Simulation summary

Compound & Case & Functional & Remark & Initial-state chemical shift of the Zn 1s binding energy from its mean in the defect-free film [eV] & Zn 1s binding energy shift without final-state effects, relative to the same atom in the absence of the defect [eV] \\
\hline
amorphous InGaZnO4 of low density (4.75 g/cm³) & Zn atom (bonded to 4 O; 3.36 Å from the defect) at an O vacancy holding one H (charge -1; as H on metal; the missing O was bonded to 2 In and 1 Ga; nearest metals Ga at 1.9 Å, In at 2.0 Å, In at 2.2 Å, Zn at 3.3 Å and Zn at 3.4 Å) & r2SCAN & not checked against measurements; a learned potential made the glass; the structure isn't a minimum in HSE06; metals trap two of the electrons, and in HSE06 such forms are almost never as stable as charge +1; without the cell's charged background, about 0.2 eV higher per unit of positive charge; with the core hole its sign may differ & -0.31 & -0.07 \\
amorphous InZnO_x (In/Zn = 1/1) & Zn atom (bonded to 4 O; 3.69 Å from the defect) at an O vacancy holding one H (charge -1; as H on metal; the missing O was bonded to 2 In and 1 Zn; nearest metals In at 1.6 Å, In at 1.8 Å, Zn at 2.3 Å, In at 3.2 Å and In at 3.3 Å) & r2SCAN & not checked against measurements; a learned potential made the glass; the structure isn't a minimum in HSE06; it may ionize in a larger cell; metals trap two of the electrons, and in HSE06 such forms are almost never as stable as charge +1; without the cell's charged background, about 0.2 eV higher per unit of positive charge; with the core hole its sign may differ & 0.07 & 0.11 \\
amorphous In-Ga-Zn oxide (In:Ga:Zn = 2:1:3) & Zn atom (bonded to 4 O; 3.88 Å from the defect) at an O vacancy holding one H (charge +1; as H on metal; the missing O was bonded to 1 In, 1 Ga and 2 Zn; nearest metals Ga at 1.8 Å, Zn at 2.0 Å, Zn at 2.4 Å, In at 2.6 Å and Zn at 3.5 Å) & r2SCAN & not checked against measurements; a learned potential made the glass; without the cell's charged background, about 0.2 eV higher per unit of positive charge; with the core hole its sign may differ & 0.34 & 0.31 \\
amorphous In-Ga-Zn oxide (In:Ga:Zn = 5:1:6) & Zn atom (bonded to 5 O; 3.56 Å from the defect) at interstitial H (charge +1; as a hydroxyl; nearest metals In at 2.5 Å, In at 2.7 Å, In at 2.7 Å, Zn at 2.8 Å and Zn at 3.0 Å) & r2SCAN & not checked against measurements; a learned potential made the glass; without the cell's charged background, about 0.2 eV higher per unit of positive charge; with the core hole its sign may differ & -0.24 & -0.04 \\